| crystal | system | theory | remark | adsorption energy (negative if bound) [eV] |
|---|---|---|---|---|
| GeH4 on α-cristobalite SiO2 (101) with 4.9 CH3 groups bonded to Si per square nanometre | molecular adsorption, coverage 0.61 nm⁻² | r²SCAN+rVV10 | not checked against measurements | -0.17 |